Simulation summary

| compound | symmetry | case | theory | mean atomic volume [Å³/atom] |
|---|---|---|---|---|
| Rh10SnPb | C2/m | +1% uniaxial strain along [100] | PET-OMat-S (machine-learned potential) | 15 |